When CdBr (C2/m) is calculated with r2SCAN+rVV10, the calculated least direct gap is 2.61 eV.

When C20H34N4O4S2 (P-1) is calculated with HSE06, the calculated least direct gap is 4.19 eV and the calculated band gap with spin-orbit coupling is 4.16 eV.